- Ge₃N₈Si₃ (Pm), -2.25% (001) biaxial strain: PBE mean electron effective mass 0.47 electron masses
- GeN₈PbSi₄ (I4̄): GFN1-xTB (tight binding) mean electron effective mass 0.85 electron masses
- HfO₄Zr (R3̄m), P = 4.5 GPa: AM05 mean electron effective mass 0.81 electron masses
- AgLiNb₂O₆ (R3): GLLB-SC mean electron effective mass 2.04 electron masses
- Al₃AsSb₂ (Cc): r2SCAN (remark: doubtful) mean electron effective mass 0.35 electron masses
- beta-N₄Si₃, (112̄0)-plane biaxial strain: +2.25%, cell clamped out of plane: PBE+D3(BJ) mean electron effective mass 0.50 electron masses [observed: N4Si3 (amorphous): electron mass 0.5 m_e (film, approximate value)]
- Hf₂O₆Zr (I4/mmm), P = 4 GPa: PBE mean electron effective mass 0.93 electron masses
- Al₂Ga₄P₃Sb₃ (P4̄m2), uniaxial [110] strain of -2.4%: PBE (remark: doubtful: the gap is so narrow that the bands may be inverted) mean electron effective mass 0.05 electron masses